r²SCAN predicts that Ti<sub>5</sub>O [C2/c] has a formation enthalpy of -1.02 eV/atom.
r²SCAN gives Sr2MnMoN4 [Pmmn] a formation enthalpy of -0.94 eV/atom.
r2SCAN+rVV10 gives C22H28CoN2O10 [P-1] a formation enthalpy of -0.42 eV/atom.
r2SCAN+U gives SnCo<sub>3</sub>O<sub>8</sub> [P6<sub>3</sub>mc] a formation enthalpy of -1.07 eV/atom.
r²SCAN predicts that HfMoNi6 [P-6m2] has a formation enthalpy of -0.24 eV/atom.
r²SCAN gives Pt<sub>5</sub>CaSi<sub>2</sub> [Immm] a formation enthalpy of -0.89 eV/atom.
r2SCAN+rVV10 gives Bi2Sb2Po3Se3 [R3m] a formation enthalpy of -0.24 eV/atom.
r2SCAN+U predicts that CrBaF<sub>4</sub> [I4/mcm] has a formation enthalpy of -3.46 eV/atom.
r²SCAN predicts that CaAu10Ga2 [Fmmm] has a formation enthalpy of -0.24 eV/atom.
r2SCAN+rVV10 gives Y<sub>2</sub>LaP [R-3m] a formation enthalpy of -0.83 eV/atom.
r2SCAN+rVV10 predicts that PtLa<sub>6</sub>As<sub>2</sub>S<sub>3</sub> [C2/m] has a formation enthalpy of -2.02 eV/atom.
r2SCAN+rVV10 predicts that C<sub>5</sub>H<sub>4</sub>MgN<sub>2</sub>O<sub>5</sub> [P2<sub>1</sub>] has a formation enthalpy of -0.95 eV/atom.
r²SCAN gives hexagonal Ho<sub>2</sub>O<sub>3</sub> a formation enthalpy of -3.89 eV/atom. When Ho2O3 (C-type cubic (bixbyite), Ia-3) is measured, the formation enthalpy is -1900 kJ/mol (298 K).
r2SCAN+rVV10 gives AgPSe<sub>4</sub> [C2/c] a formation enthalpy of 0.00 eV/atom.
r²SCAN gives CrCm<sub>6</sub>Ge<sub>2</sub>S<sub>14</sub> [P1] a formation enthalpy of -1.70 eV/atom.
r²SCAN predicts that ZnAs<sub>2</sub>O<sub>4</sub> [P4<sub>2</sub>/mbc] has a formation enthalpy of -1.38 eV/atom.
r2SCAN+rVV10 predicts that YCa<sub>5</sub>Te<sub>6</sub> [C2/m] has a formation enthalpy of -1.85 eV/atom.
r²SCAN predicts that BiCaBaSbO<sub>6</sub> [P222] has a formation enthalpy of -2.21 eV/atom.
r²SCAN predicts that CuAc<sub>4</sub>O<sub>7</sub> [C2/m] has a formation enthalpy of -3.15 eV/atom.
r2SCAN+rVV10 gives La<sub>6</sub>GeSb<sub>2</sub>S<sub>3</sub> [C2/m] a formation enthalpy of -1.88 eV/atom.
r2SCAN+rVV10 gives Cs2Tl2CaCl6 [C2/m] a formation enthalpy of -2.02 eV/atom.
r²SCAN gives Co<sub>12</sub>Ce<sub>2</sub>P<sub>7</sub> [P-6] a formation enthalpy of -0.70 eV/atom.
r²SCAN predicts that WPt9Zn2 [P4/mmm] has a formation enthalpy of -0.37 eV/atom.
r2SCAN+U+rVV10 predicts that V<sub>3</sub>OF<sub>11</sub> [P1] has a formation enthalpy of -2.87 eV/atom.